GGA-PBEsol run on NaBeP (sodium beryllium phosphide) (space group #187) finished: formation energy from the elements = -0.4 eV/atom
GGA-PBEsol run on Sc-Mo-Al-Ga compound Sc2MoAlGa2 (space group #12) finished: formation energy from the elements = -0.5 eV/atom
MACE-MPA-0 (machine-learned potential) run on aluminium niobate (space group #65) finished: formation energy from the elements = -2.9 eV/atom
AM05 run on MnRu2Al (space group R-3m) (remark: doubtful: it includes the strain energy of another functional's geometry) finished: formation energy from the elements = -0.3 eV/atom
rVV10 run on HgGaF4 (mercury gallium fluoride) (space group #2) finished: formation energy from the elements = -2.2 eV/atom
HSE06 hybrid DFT run on HgSb2Te2Cl2 (space group #12) (remark: doubtful: it includes the strain energy of another functional's geometry) finished: formation energy from the elements = -0.4 eV/atom
GGA-PBEsol run on GaInLi2Se2Te2 (space group #5) finished: formation energy from the elements = -0.7 eV/atom
SevenNet-l3i5 (machine-learned potential) run on NdPdGa6 (space group P4/mmm) finished: formation energy from the elements = -0.5 eV/atom
MACE-MPA-0 (machine-learned potential) run on Sc-Ni-Zn compound Sc2NiZn (space group #123) finished: formation energy from the elements = -0.4 eV/atom
WC run on Al3GaSb2As2 (space group #25) finished: formation energy from the elements = -0.2 eV/atom
GGA-PBEsol run on strontium tungstate (space group #36) finished: formation energy from the elements = -2.7 eV/atom [expt.: SrWO4 (tetragonal, I41/a): formation enthalpy -1639.7 kJ/mol, or -2.8324 eV/atom (298 K)]
PET-OMAD-S+D3(BJ) (machine-learned potential) run on GeSSe (space group P21/c) finished: formation energy from the elements = -0.3 eV/atom
RPA@r²SCAN run on ruthenium monoboride (space group #71) finished: formation energy from the elements = -0.3 eV/atom
GGA-PBEsol run on Mo3TiCN3 (space group #156) finished: formation energy from the elements = -0.8 eV/atom
r²SCAN+D3(BJ)-ATM run on InLi2RbBr4Cl2 (space group #2) finished: formation energy from the elements = -1.8 eV/atom
PET-MAD-S 1.6 (machine-learned potential) run on Y3AgAl3Ge2 (yttrium silver aluminum germanide) (space group #189) finished: formation energy from the elements = -0.7 eV/atom
WC run on Sc2CaSrP2O2 (space group #6) (remark: doubtful: it includes the strain energy of another functional's geometry) finished: formation energy from the elements = -2.1 eV/atom
GGA-PBEsol run on Y-Sc-Zn compound Y2ScZn3 (space group #123) finished: formation energy from the elements = -0.4 eV/atom
HSE06 hybrid DFT run on Sc-Ir-Ga compound Sc3IrGa5 (space group #189) finished: formation energy from the elements = -0.8 eV/atom
r²SCAN+D3(BJ)-ATM+SOC run on MgYAu2Hg2 (space group P-3m1) finished: formation energy from the elements = -0.6 eV/atom
RPA@r²SCAN run on Pt-Cu-Ga compound PtCuGa2 (space group #119) finished: formation energy from the elements = -0.4 eV/atom
HSE06 hybrid DFT run on Rb3VSe4 (rubidium vanadium selenide) (space group #217) finished: formation energy from the elements = -1.1 eV/atom
r2SCAN meta-GGA run on W-Pt-Pd compound W2PtPd3 (space group #25) finished: formation energy from the elements = -0.1 eV/atom
MS-PBEl run on TiRh4Zn2Ga (space group P4/mmm) (remark: doubtful: it includes the strain energy of another functional's geometry) finished: formation energy from the elements = -0.8 eV/atom